amorphous 2:3:1 indium-gallium-zinc oxide, O atom (bonded to 1 In, 1 Ga and 1 Zn; 2.43 Å from the defect) at an O vacancy (charge +2; the missing O was bonded to 1 In, 1 Ga and 1 Zn; nearest metals Zn at 1.7 Å, Ga at 1.9 Å, In at 2.3 Å, Ga at 3.5 Å and Ga at 3.8 Å) by LAK on r²SCAN geometries (remark: such values missed their lab check; a learned potential made the glass) → nuclear quadrupole coupling constant C_Q of ¹⁷O 3.96 MHz
amorphous Ga-Zn-O with Ga:Zn = 1:1, O atom (bonded to 1 Ga and 2 Zn; 3.18 Å from the defect) at interstitial H (charge -1; as a hydroxyl; nearest metals Zn at 2.4 Å, Zn at 2.4 Å, Zn at 2.6 Å, Zn at 2.7 Å and Zn at 3.2 Å) by r2SCAN meta-GGA (remark: such values missed their lab check; a learned potential made the glass; metals trap two of the electrons; includes a lasting rearrangement of the glass) → nuclear quadrupole coupling constant C_Q of ¹⁷O 4.95 MHz, asymmetry η_Q of the quadrupole coupling tensor 0.60
amorphous In-Ga oxide (In:Ga = 2:1), O atom (bonded to 3 In and 1 Ga; 3.83 Å from the defect) at an O vacancy holding one H (charge -1; as H on metal; the missing O was bonded to 2 In and 1 Ga; nearest metals Ga at 1.8 Å, In at 2.0 Å, In at 2.4 Å, In at 3.4 Å and In at 3.5 Å) by HSE06 on r²SCAN geometries (remark: such values missed their lab check; a learned potential made the glass; it may ionize in a larger cell; metals trap two of the electrons, and in HSE06 such forms are almost never as stable as charge +1; includes a lasting rearrangement of the glass) → nuclear quadrupole coupling constant C_Q of ¹⁷O -3.67 MHz
amorphous In-Zn-O with In:Zn = 2:1, O atom (bonded to 3 In; to 3 In and 1 Zn without the defect; 1.52 Å from the defect) at interstitial H (charge +1; as a hydroxyl; nearest metals In at 2.6 Å, In at 2.7 Å, In at 2.7 Å, Zn at 2.8 Å and In at 2.9 Å) by LAK on r²SCAN geometries (remark: such values missed their lab check; a learned potential made the glass; includes a lasting rearrangement of the glass) → nuclear quadrupole coupling constant C_Q of ¹⁷O 2.66 MHz
amorphous Ga-Zn-O with Ga:Zn = 5:1, O atom (bonded to 3 Ga; 2.68 Å from the defect) at interstitial H (charge +1; as a hydroxyl; nearest metals Ga at 2.3 Å, Zn at 2.3 Å, Ga at 2.6 Å, Ga at 2.7 Å and Ga at 2.8 Å) by HSE06 on r²SCAN geometries (remark: such values missed their lab check; a learned potential made the glass; includes a lasting rearrangement of the glass) → nuclear quadrupole coupling constant C_Q of ¹⁷O 5.95 MHz
amorphous In-Ga oxide (In:Ga = 1:1), O atom (bonded to 1 In and 2 Ga; 3.90 Å from the defect) at interstitial H (charge -1; as H on metal; nearest metals Ga at 1.5 Å, In at 2.3 Å, Ga at 3.2 Å, In at 3.3 Å and Ga at 3.3 Å) by LAK on r²SCAN geometries (remark: such values missed their lab check; a learned potential made the glass; usually not the lowest form at this charge) → nuclear quadrupole coupling constant C_Q of ¹⁷O 4.23 MHz
amorphous In-Ga-Zn oxide (In:Ga:Zn = 2:1:3), O atom (bonded to 2 In and 2 Zn at 1.99 to 2.18 Å) (the higher in coupling of 2 such), defect-free, quenched sample 4 by r2SCAN meta-GGA (remark: such values missed their lab check; a learned potential made the glass) → nuclear quadrupole coupling constant C_Q of ¹⁷O 3.11 MHz, asymmetry η_Q of the quadrupole coupling tensor 0.37
amorphous 1:4:1 indium-gallium-zinc oxide, O atom (bonded to 2 Ga and 1 Zn at 1.85 to 1.99 Å), quenched structure 3, no defects by HSE06 on r²SCAN geometries (remark: such values missed their lab check; a learned potential made the glass) → nuclear quadrupole coupling constant C_Q of ¹⁷O 5.81 MHz